DFT results

formula, symmetry, functional, Voigt–Reuss–Hill shear modulus [GPa], VRH Young's modulus [GPa], elastic modulus C11 [GPa], elastic modulus C12 [GPa], elastic modulus C13 [GPa], elastic modulus C33 [GPa]
CsPO2, "P3_121, trigonal", SevenNet-0 (machine-learned potential), 2.19, 6.02, 10.40, 7.10, 4.27, 20.57